DFT results

crystal & case & theory & remark & shortest distance from the molecule's N to the surface's Hf [Å] & net Bader charge of the adsorbed molecule [e] \\
\hline
amorphous HfO$_{2}$ with 6.7 OH/nm² & (ethylcyclopentadienyl)(pyrrolyl)ruthenium adsorbed, 1.19 nm² cell & r2SCAN+rVV10 & one patch of a glass that a learned potential made & 2.43 & 0.04 \\